| formula | space group | system | functional | work function Φ [eV] |
|---|---|---|---|---|
| Nb₂AlC MAX phase | #194 | (112̄0) slab, 4.7 Å thick film | DFT-PBE | 3.69 |
| PtCoO2 | R-3m | (11-20) surface, 8.6 Å film | DFT-PBE | 4.73 |